{"compound": "C₇H₈Cu₂N₁₆", "space_group": "P1̄", "method": "r²SCAN+rVV10", "magnetic moment [μB per atom]": 0.00}
{"compound": "LiMnIn₂Br₅", "space_group": "Cmc2₁", "method": "r²SCAN+U+rVV10", "magnetic moment [μB per atom]": 0.00}
{"compound": "V₂Ni₉Pd", "space_group": "P4/mmm", "method": "r2SCAN", "magnetic moment [μB per atom]": 0.00}
{"compound": "PbMnIn₂I₆", "space_group": "R3", "method": "r²SCAN+U+rVV10", "magnetic moment [μB per atom]": 0.00}
{"compound": "RbAgPuCl6", "space_group": "P-31c", "method": "r²SCAN+rVV10", "magnetic moment [μB per atom]": 0.44}
{"compound": "CeSc₂Br₆", "space_group": "C2/m", "method": "r²SCAN+rVV10", "magnetic moment [μB per atom]": 0.00}
{"compound": "Cu₃Mn₃O₈", "space_group": "R3̄m", "method": "r²SCAN+U", "magnetic moment [μB per atom]": 0.57}
{"compound": "Pb₂NpS₄", "space_group": "Pbam", "method": "r²SCAN+rVV10", "magnetic moment [μB per atom]": 0.43}
{"compound": "CrRuZn₂", "space_group": "P4mm", "method": "r2SCAN", "magnetic moment [μB per atom]": 0.00}
{"compound": "Mn₅Se₈", "space_group": "P3̄m1", "method": "r2SCAN", "magnetic moment [μB per atom]": 1.46}
{"compound": "TiTaMn2Ir2Al2", "space_group": "P-4m2", "method": "r2SCAN", "magnetic moment [μB per atom]": 0.12}
{"compound": "NbV₃Mo", "space_group": "C2/m", "method": "r2SCAN", "magnetic moment [μB per atom]": 0.06}
{"compound": "AgPuS2", "space_group": "P21/m", "method": "r2SCAN", "magnetic moment [μB per atom]": 0.00}
{"compound": "Pd₄Au", "space_group": "Immm", "method": "r2SCAN", "magnetic moment [μB per atom]": 0.26}
{"compound": "Zr₁₂Co₆In", "space_group": "Im3̄", "method": "r2SCAN", "magnetic moment [μB per atom]": 0.00}
{"compound": "BiCd₂ZrO₆", "space_group": "R3", "method": "r2SCAN", "magnetic moment [μB per atom]": 0.09}
{"compound": "LiNi₆O₆F", "space_group": "I4/mmm", "method": "r²SCAN+U", "magnetic moment [μB per atom]": 0.00}
{"compound": "NpFeC2", "space_group": "Amm2", "method": "r2SCAN", "magnetic moment [μB per atom]": 0.00}
{"compound": "Cr₂RhPt", "space_group": "Pmm2", "method": "r2SCAN", "magnetic moment [μB per atom]": 0.00}
{"compound": "RuIrO₄", "space_group": "I4₁md", "method": "r2SCAN", "magnetic moment [μB per atom]": 0.00}
{"compound": "TaVSn", "space_group": "Cmcm", "method": "r2SCAN", "magnetic moment [μB per atom]": 0.00}
{"compound": "NiSeS", "space_group": "P2₁3", "method": "r2SCAN", "magnetic moment [μB per atom]": 0.00}
{"compound": "CeBr₂F", "space_group": "R3m", "method": "r²SCAN+rVV10", "magnetic moment [μB per atom]": 0.25}
{"compound": "LaCoAl", "space_group": "P2₁/c", "method": "r2SCAN", "magnetic moment [μB per atom]": 0.00}